Calculated properties

rSCAN predicts that a neutral Ti vacancy (site 2 of 2) in NaLaTi2O6 in R3 (40-atom cell) has a total spin moment m_s of the cell of 4 μB and a maximum site-projected spin moment of 0.709 μB.

DFT-PBEsol predicts that a Cd_In center in ordered ZnIn1.5Al0.5O4 in #166 (1 in 6) has a total spin moment m_s of the cell of 1 μB and a maximum site-projected spin moment of 0.141 μB.

DD-r²SCANH predicts that a Va_Ir× center in LiTaIrAl in #216 (32-atom cell) has a total spin moment m_s of the cell of 1 μB and a maximum site-projected spin moment of 0.096 μB.

r²SCAN+D3(BJ) predicts that a Va_B× center in H4CuBO4Cl in #85 (44-atom cell) has a total spin moment m_s of the cell of 3 μB and a maximum site-projected spin moment of 0.801 μB.

hybrid DFT (HSE06) gives Cu substituting for Cd in CdO in Fm-3m (1 in 16) a total spin moment m_s of the cell of 1 μB and a maximum site-projected spin moment of 0.741 μB.

r²SCAN+rVV10 gives an I_Tl× center in MoTlOI4 in #1 (28-atom cell) (remark: not the ground state) a total spin moment m_s of the cell of 2 μB.

DFT (r2SCAN) predicts that a neutral C vacancy (3-fold site) in PbC4O4 in I41/amd (36-atom cell) has a total spin moment m_s of the cell of 2 μB and a maximum site-projected spin moment of 0.686 μB.

AK13 gives a Ge_N center in MnCN2 (manganese carbodiimide) in #166 (1 in 16) a total spin moment m_s of the cell of 1 μB and a maximum site-projected spin moment of 4.581 μB.

DFT-PBEsol predicts that Pb substituting for Ta in Ba4Ta2O9 in P63/m (1 in 4) has a total spin moment m_s of the cell of 0.999 μB and a maximum site-projected spin moment of 0.156 μB.

MS1 predicts that a Nb_Al× center in AlNbO4 (aluminium niobate) in #15 (24-atom cell) has a total spin moment m_s of the cell of 2 μB and a maximum site-projected spin moment of 0.531 μB.

DFT (r2SCAN) gives a Ti_V center (site 5 of 5) in V5O12 in #1 (10% Ti) a total spin moment m_s of the cell of 1 μB and a maximum site-projected spin moment of 0.619 μB.

DFT (r2SCAN) predicts that a N_O center (next to 1 Mg and 2 Ni) in Mg2Ni3O8 in #12 (1 in 16) has a total spin moment m_s of the cell of 1 μB and a maximum site-projected spin moment of 0.755 μB.

MS0 gives a vanadium-on-Zn substitution (4-fold site) in Zn2Mo3O8 in #186 (1 in 4) (remark: doubtful: a label or description may not fit the structure that was computed) a total spin moment m_s of the cell of 3 μB and a maximum site-projected spin moment of 1.826 μB.

mBEEF predicts that a H_i× center in LuCr4Al8 in #139 (26-atom cell) (remark: doubtful) has a total spin moment m_s of the cell of 8.087 μB.

MS-PBEl gives an Al_Sb× center in ordered AlP0.25As0.25Sb0.5 in #38 (48-atom cell) a total spin moment m_s of the cell of 0.001 μB and a maximum site-projected spin moment of 0.022 μB.

HSE12s gives an In_Ta center in Ba2TaRuO6 in #225 (1 in 4) a total spin moment m_s of the cell of 6 μB and a maximum site-projected spin moment of 1.301 μB.

r²SCAN+rVV10 predicts that a Pb_Li center (next to 1 As, 3 Li and 2 Sb) in ordered CsLi2As0.5Sb0.5 in #25 (1 in 16) (remark: doubtful) has a total spin moment m_s of the cell of 0.500 μB and a maximum site-projected spin moment of 0.084 μB.

vdW-DF2 gives Re substituting for Sn in berndtite (SnS2) in P-3m1 (1 in 9) (remark: doubtful: it relaxed to a cell whose proportions differ from the given one's by over 8%) a total spin moment m_s of the cell of 0.289 μB and a maximum site-projected spin moment of 0.133 μB.

WC predicts that a Re_Zn center (site 2 of 2) in 4H-zinc sulphide in #186 (1 in 16) has a total spin moment m_s of the cell of 0.959 μB and a maximum site-projected spin moment of 0.347 μB.

TASK gives a neutral O interstitial in BaMnPtO6 in P312 (27-atom cell) a total spin moment m_s of the cell of 5 μB and a maximum site-projected spin moment of 2.868 μB.

DFT-PBEsol predicts that Lu substituting for Sr (7-fold site) in Sr4HgPb2 in R-3m (1 in 16) (remark: doubtful: the moment doesn't fit the electron count, so bands are partly filled on this k-mesh) has a total spin moment m_s of the cell of 0.538 μB and a maximum site-projected spin moment of 0.032 μB.

N12 predicts that a Zn_Mn center in Rb2NaMnF6 in #139 (1 in 4) has a total spin moment m_s of the cell of 11 μB and a maximum site-projected spin moment of 3.361 μB.

DFT (r2SCAN) gives a Va_Y× center in BaYF5 in #123 (28-atom cell) a total spin moment m_s of the cell of 3.001 μB and a maximum site-projected spin moment of 0.332 μB.

DFT-PBEsol predicts that a Co_Cu center (site 6 of 6) in Cu11Sb3 in #6 (1 in 22) (remark: doubtful) has a total spin moment m_s of the cell of 0.221 μB.